According to BEEF-vdW, Cd substituting for Zn in LaAuZnAs2 (P3m1) (1 in 9) (remark: doubtful: it includes the strain energy of another functional's geometry) has a substitution energy of 0.00 eV.
According to HSE06, Ge substituting for P in NaHgPO4 (Cmcm) (1 in 4) (remark: doubtful: it includes the strain energy of another functional's geometry) has a substitution energy of 6.00 eV.
At the HSE06 level, Sn-site Pb in ordered HfSn0.5Ge0.5O4 (Cmm2) (1 in 4) shows a substitution energy of 2.97 eV.
At the PBEsol level, Mg-site In in GaCuLaMg (F-43m) (1 in 8) shows a substitution energy of -0.18 eV.
At the HSE06 level, Zr-site Ti in Zn3Zr3N (Fd-3m) (1 in 12) shows a substitution energy of 0.30 eV.
According to GAM, I-site Se (site 2 of 2) in ordered NaBr0.2I0.8 (I4/mmm) (1 in 12) (remark: doubtful: it includes the strain energy of another functional's geometry) has a substitution energy of 2.28 eV.
At the WC level, Ga-site Hg (next to 4 As) in ordered In0.5Ga0.5As0.75Sb0.25 (Pmm2) (1 in 8) (remark: doubtful: it includes the strain energy of another functional's geometry) shows a substitution energy of 0.90 eV.
At the r2SCAN level, Hf-site Ti (15-fold site) in Ni12Hf2P7 (P-6) (1 in 4) shows a substitution energy of 0.39 eV.
At the HSE06 level, Si substituting for Ga in WNi6Ga (P4/mmm) (1 in 4) shows a substitution energy of -0.06 eV.
At the optB88-vdW level, Se-site Cl in a sheet of ordered PdTeSe0.5S0.5 (1 in 4) (remark: doubtful: it includes the strain energy of another functional's geometry) shows a substitution energy of -0.50 eV.
According to HSE06, Ti substituting for Ta in TaRhSi (Pnma) (1 in 8) has a substitution energy of -0.30 eV.
According to PBEsol, Zr substituting for Mg in MgAl2O4 (Cmcm) (1 in 6) has a substitution energy of 3.98 eV.
According to LAK, Cd-site In in SnAl2CdO6 (P-3m1) (1 in 4) (remark: doubtful: it includes the strain energy of another functional's geometry) has a substitution energy of -2.04 eV.
According to SevenNet-0+D3(BJ) (machine-learned potential), S-site Te (site 3 of 5) in Sn3ZrS5Se3 (P3m1) (1 in 15) has a substitution energy of 1.08 eV.
According to MACE-MPA-0 (machine-learned potential), Ca substituting for Pd in L12 FePd3 (Pm-3m) (1 in 24) has a substitution energy of -0.08 eV.
At the optPBE-vdW level, Si-site Ru in Hf5Si3 (P63/mcm) (1 in 12) shows a substitution energy of 1.29 eV.
According to LDA, B-site C in Ga2BAs2Sb (Cm) (1 in 5) (remark: doubtful: it includes the strain energy of another functional's geometry) has a substitution energy of 2.70 eV.
At the LDA level, Si-site Sb in nickel monosilicide (Pmmn) (1 in 16) (remark: doubtful: it includes the strain energy of another functional's geometry) shows a substitution energy of 2.30 eV.
At the HSE06 level, vanadium-site Sb in Rh3V (Pm-3m) (1 in 8) shows a substitution energy of 0.11 eV.
At the PET-OMat-S (machine-learned potential) level, S-site Cl (site 3 of 6) in Ge3Bi2S6 (Cm) (1 in 18) (remark: doubtful: it includes the strain energy of another functional's geometry) shows a substitution energy of -0.54 eV.
According to PBEsol, Mg-site Cd (4-fold site) in magnesium orthosilicate (Cmc21) (1 in 20) (remark: doubtful: the cell isn't fully relaxed) has a substitution energy of 3.95 eV.
At the r2SCAN-L level, As substituting for S (site 3 of 4) in W2MoVS8 (Imm2) (1 in 16) (remark: doubtful: it includes the strain energy of another functional's geometry) shows a substitution energy of 2.16 eV.
At the r2SCAN+D3(BJ)-ATM level, Pd-site Au in PdTa3 (Pm-3n) (1 in 8) shows a substitution energy of 0.44 eV.
At the MACE-MPA-0 (machine-learned potential) level, Mo-site vanadium in Al4MoTi (I-4m2) (1 in 4) shows a substitution energy of -0.04 eV.